[G0W0@ωB97X-D3(BJ)//ωB97X-D3(BJ)] gaseous In(OiPr)3, name: triisopropoxoindium (remark: not checked against measurements): ionization energy of occupied level 20, counted from the highest, degenerate levels grouped = 24.9 eV, ionization energy of occupied level 21, counted from the highest, degenerate levels grouped = 24.9 eV, ionization energy of occupied level 22, counted from the highest, degenerate levels grouped = 29.9 eV
[r2SCAN with half a core hole] amorphous In-Ga-Zn oxide (In:Ga:Zn = 1:4:1), O atom (of a hydroxyl; neighbours Ga at 1.90 Å (which has 4 O), Ga at 2.05 Å (5 O); H at 0.984 Å; 0.98 Å from the defect) at interstitial H (charge +1; as a hydroxyl; nearest metals Ga at 2.4 Å, Ga at 2.4 Å, Ga at 2.8 Å, Zn at 3.0 Å and Ga at 3.1 Å) (remark: such values missed their lab check; a learned potential made the glass): O K-edge XAS onset shift vs. the same atom in the defect-free structure = 1.69 eV, E_centroid(with defect) − E_centroid(without defect) for the same atom's O K-edge absorption = 0.88 eV